Computed values

With MACE-MPA-0+D3(BJ) (machine-learned potential), we obtain for ordered Cs0.5Na0.5O4Br0.5Cl0.5 (R3m, no. 160) (remark: without LO-TO splitting) an ω_max(Γ) of 1063 cm⁻¹. With r2SCAN meta-GGA, we obtain for tetragonal barium tungsten oxide ((100) plane strained biaxially by +2%) a volume per atom of 17.2 Å3/atom. With PET-OMat-S (machine-learned potential), we obtain for FeCo9Pd2 (P3m1, no. 156) (remark: without LO-TO splitting) an ω_max(Γ) of 275 cm⁻¹. With HSE06 hybrid DFT, we obtain for V7Rh (Im-3m, no. 229) a volume per atom of 13.0 Å3/atom. With HSE06 hybrid DFT, we obtain for Li8Pb (I4/mmm, no. 139) (in the unit cell of Li8Ge) a calculated VBM–CBM gap of 0.00 eV. With r2SCAN meta-GGA, we obtain for Sr2CaGa2P4 (P1, no. 1) (uniaxial strain ε = +1% along [100]) a longest Ga bond length in the first coordination shell of 2.455 angstrom. With Stillinger-Weber (force field), we obtain for Cd3Zn3S2Te4 (Pm, no. 6) a volume per atom of 27.9 Å3/atom. With r2SCAN meta-GGA, we obtain for Pb2BiI (R-3m) a crystallographic density Dx of 8.264 g/cm^3, an average nearest-neighbor distance ⟨dNN⟩ of 3.281 angstrom, a lattice constant a of 4.718 angstrom, a length of lattice vector c of 23.47 angstrom and an average of the 6 shortest interatomic distances from the Pb site of 3.360 angstrom. Calculations on Ni3AgCuGa3 (Pmm2, no. 25) with TM (remark: doubtful: the cell isn't fully relaxed) yield a DOS within ~0.2 eV of EF of 0.488 states/eV per atom. Calculations on MgTiFe4 (F-43m, no. 216) (uniaxial strain ε = +0.5% along [111]) with DFT-LDA yield a volume per atom of 11.9 Å3/atom. With HSE06 hybrid DFT, we obtain for ordered Cs0.5K0.25Rb0.25Mg0.5Cd0.5Sb (Fmm2, no. 42) (uniaxial strain ε = -1.2% along [100]) a lattice constant a of 9.640 angstrom, a lattice parameter b of 9.774 angstrom, a length of lattice vector c of 18.01 angstrom, a crystallographic density Dx of 4.504 g/cm^3, an average nearest-neighbor distance ⟨dNN⟩ of 3.196 angstrom and a smallest first-neighbour distance of rubidium of 3.685 angstrom. Calculations on TlNiAlF6 (P312) (+3.6% biaxial strain in the (0001) plane, other dimensions held) with PBEsol+U yield a net magnetic moment μ of 0.22 μ_B/atom. Calculations on FeMn (Pm-3m, no. 221) with BEEF-vdW yield a volume per atom of 11.2 Å3/atom. Calculations on Ti2GaN (P63/mmc) (-0.8% uniaxial strain along [1-100]) with r2SCAN meta-GGA yield a volume per atom of 12.8 Å3/atom. With PBEsol+SOC, we obtain for Mo3Pt2 (P6_3/mmc, no. 194) a DOS within ~0.2 eV of EF of 1.249 states/eV per atom. With GW (G₀W₀@HSE06), we obtain for TlAlPAs (Pmm2) a calculated minimum direct band gap of 0.814 eV. Calculations on ordered Al1.5Ga2.5C3 (Pm, no. 6) with DFT (PBEsol) yield a volume per atom of 11.9 Å3/atom. With EAM (force field), we obtain for Ag3Cu3Al (R3m) a bulk elastic modulus of 113 GPa. Calculations on Be4HgTe5 (I-4m2) with WC yield a conduction-band effective mass of 0.62 m_e. Calculations on Pd6Ag2B (Fm-3m) with DFT (PBEsol) yield a calculated VBM–CBM gap of 0.00 eV. With DFT (PBEsol), we obtain for Au6In2SnSb (Pmm2, no. 25) a volume per atom of 21.5 Å3/atom. Calculations on ordered Ca3Al0.5Ga0.5O (Fm-3m, no. 225) with r2SCAN meta-GGA yield a volume per atom of 22.2 Å3/atom. Calculations on VOBr2 (Immm) (spins alternating (110) planes) with r²SCAN+D3(BJ) yield a largest on-site spin moment of 1.017 Bohr magnetons and an energy difference E − EFM (reference initialized as FM) of 5.81 meV per V atom. With PET-OMAD-S (machine-learned potential), we obtain for Ba2SrWO6 (C2/m, no. 12) ((010) plane strained biaxially by +1.5%) a volume per atom of 15.9 Å3/atom. With AM05, we obtain for Sr4Al2C (I4_1/amd, no. 141) a DOS within ~0.4 eV of EF of 0.914 states/eV per atom. With DFT-LDA, we obtain for molybdenum monoarsenide (Cmcm, no. 63) a DOS within ~0.4 eV of EF of 0.701 states/eV per atom. With r2SCAN meta-GGA, we obtain for Li2ZnSn (F-43m, no. 216) a heat of formation of -0.35 eV atom⁻¹. Calculations on a sheet of ScGeBiTe4 (+3% biaxial strain in its plane) with DFT (PBEsol) yield a hole effective mass (harmonic mean over directions) of 0.533 m_e, a strain energy of 11.76 meV/atom and an average in-plane stress (tensile positive) of 2.814 N/m. With r2SCAN meta-GGA, we obtain for Sc2PdSi2 (C2/m) (-1.2% uniaxial strain along [001]) a volume per atom of 17.2 Å3/atom. Calculations on NpSn3 (P4/mmm, no. 123) with DFT (PBEsol) yield a lattice constant a of 4.586 angstrom, a length of lattice vector c of 4.534 angstrom, a crystallographic density Dx of 10.33 g/cm^3, an average nearest-neighbor distance ⟨dNN⟩ of 3.224 angstrom, a smallest first-neighbour distance of neptunium of 3.224 angstrom and a longest Np bond length in the first coordination shell of 3.243 angstrom. Calculations on CoTeBr (P3m1) with r²SCAN+rVV10 yield a crystallographic density Dx of 6.276 g/cm^3, an average nearest-neighbor distance ⟨dNN⟩ of 2.506 angstrom, a lattice constant a of 3.598 angstrom, a length of lattice vector c of 6.289 angstrom and an average of the 6 shortest interatomic distances from the Co site of 2.508 angstrom. With PET-OMat-S (machine-learned potential), we obtain for FePd4Si2 (R-3m, no. 166) a bulk elastic modulus of 152 GPa.